{"compound": "SrTa2O6", "space_group": "P-31m", "method": "r2SCANh", "enthalpy of formation [eV atom⁻¹]": -3.27}
{"compound": "trigonal MgAl2Si2", "space_group": "P-3m1, trigonal", "system": "spin-orbit: if heavy", "method": "linear response in r2SCAN", "EPC constant λ": 0.24}